Computed values

Task: estimate the r2SCAN result for 3C-SiC (space group F-43m) with 1.56% of the C atoms replaced by Zn (7.6×10²⁰ cm⁻³) (periodic dopant array, charge state q = 0, cell fixed to the undoped r2SCAN lattice, local symmetry -43m) (remark: not checked against measurements).
Answer: average Zn nearest-neighbor distance 2.154 angstrom, displacement Δr of Zn relative to the host lattice site 0.00 angstrom, magnetic moment per impurity atom 2.03 μ_B and average bond length of the replaced host atom before doping 1.887 angstrom